{"compound": "HgZnSeTe", "space_group": "R3m", "system": "In(Hg) defect, 1 in 7", "method": "TPSS", "remark": "doubtful: it includes the strain energy of another functional's geometry", "substitutional energy [eV]": -0.27}
{"compound": "Zr3TaC4", "space_group": "Pm-3m", "method": "DFT (PBE)", "average volume per atom [Å³ per atom]": 12.5}